DFT results

1. Ag3Al4Ti7 (P4mm): EAM (force field) average volume per atom 17.5 Å3/atom
2. BiIn2P (R3m): GGA-PBEsol average volume per atom 31.3 Å3/atom